DFT results

When Ba1 H1 Mg1 P1 (space group P6_3mc) is calculated with mBJ, the electron band mass is 0.48 mₑ.
When Al1 Au1 S2 (space group I-42d) is calculated with DFT (r2SCAN), the electron band mass is 0.20 mₑ.
When Br1 Cs1 H1 I1 (space group Pm) is calculated with DFT-PBEsol, the electron band mass is 0.34 mₑ.
When Mg1 S6 Se2 Zn7 (space group P3m1) is calculated with DFT (r2SCAN), the electron band mass is 0.19 mₑ.